First-principles data

NaHg₂GaS₄ in I-42m, no. 121, on the lattice of AgHg2GaS4 by r2SCAN0+SOC => calculated electronic band gap 2.82 eV
ZrPb₂CGe₂ in I-4m2, no. 119 by HSE06 => calculated electronic band gap 0.00 eV
CaCd2O3 in P-3m1 by DD-r2SCANH => calculated electronic band gap 2.80 eV
Zr₄GaGeC₂ in P-6m2, no. 187, on the lattice of Zr4GaSnC2 by HSE03 => calculated electronic band gap 0.00 eV
TiSn₃O₈ in C222, no. 21 by AM05 => calculated electronic band gap 2.13 eV
BeTe in F-43m by PBEsol => calculated electronic band gap 1.84 eV; vs lab value: band gap 2.8 eV (indirect)
La2LuScO6 in P21/c by PBE0 => calculated electronic band gap 6.85 eV
Na₂AlGaS₄ in I-42m, no. 121, on the lattice of Na2AlGaSe4 by r2SCANh => calculated electronic band gap 3.60 eV